{"formula": "(2×1)-reconstructed Si(001) slab with the remaining surface sites capped by H atoms", "case": "reaction GeH3Cl(g) → GeH3* + Cl* (dissociative adsorption) at the two atoms of one dimer (bare Si and bare Si), periodic cell with a 2.36 nm² cross section", "xc": "HSE06-D3(BJ)//r2SCAN+rVV10 with a ωB97M-V cluster correction", "remark": "not checked against measurements", "ΔE_ads of the pre-reaction complex (negative when bound) [eV]": -0.66, "reaction energy ΔE (separated reactants → product) [eV]": -2.93}
{"formula": "hydroxylated (101) surface of α-cristobalite SiO2, 4.9 OH nm⁻², all single silanols", "case": "reaction O-Hf(NEtMe)2(OH)* + H2O → O-Hf(NEtMe)(OH)2* + HNEtMe (co-reactant's ligand exchange; following O-H* + Hf(NEtMe)4 → O-Hf(NEtMe)3* + HNEtMe and then O-Hf(NEtMe)3* + H2O → O-Hf(NEtMe)2(OH)* + HNEtMe; the grafted Hf is bonded to one O and one OH of the surface), 1.63 nm² slab cell", "xc": "RPBE//r2SCAN+rVV10", "remark": "not checked against measurements", "adsorption energy of the reactant before it reacts (negative values mean binding) [eV]": -0.44, "energy of reaction between isolated reactants and isolated products [eV]": -0.88, "energy of the separated products relative to the separated reactants, at the best site found [eV]": -1.18, "reaction energy to the adsorbed product state, referenced to the separated reactants, before desorption [eV]": -0.33, "product desorption energy [eV]": -0.55}